formula & symmetry & system & functional & remark & result & measured \\
\hline
Co3FeV2 & C2 & +4.5% equibiaxial strain in (001), other strain components zero & DFT-PBEsol & - & density of electronic states g(E) within roughly 0.2 eV on either side of the Fermi level 1.290 states/eV per atom; degree of spin polarisation around E_F -28.09 %; maximum local spin moment 2.132 μB; average of the two in-plane principal stresses (tension taken as positive) 19.22 GPa & - \\
Al2RuTi & F-43m & under biaxial strain of +2.25% in the (111) plane & GLLB-SC & - & electron effective mass 0.43 m₀ & - \\
ZnMg2As2 & Ibam & - & revPBE0 & doubtful & computed electronic band gap 0.93 eV & - \\
Lu2Na2SbCl5 & I4/mmm & pressurized to 1 GPa & HSE06+D3(BJ) & - & computed smallest direct gap 0.909 eV & - \\
Al7PSb6 & I-4m2 & - & r2SCANh & - & computed electronic band gap 1.62 eV & - \\
spinel Co3Se4 & Fd-3m & - & DFT-PBEsol & - & Hill-averaged Poisson ratio 0.357; polycrystalline longitudinal elastic wave velocity v_l 5.042 km s⁻¹; polycrystalline shear wave velocity 2.379 km s⁻¹; Θ_D (elastic) 315.1 K & - \\
TlSbSe2 & R-3m & - & DFT (r2SCAN) & doubtful: the gap is so narrow that the bands may be crossed or inverted & computed smallest direct gap 0.061 eV & TlSbSe2 (monoclinic, P21): band gap 0.82 eV (single crystal) \\
CoRb2CsO4 & I-4m2 & - & DFT (r2SCAN) & - & total magnetic moment per atom 0.50 μB per atom & - \\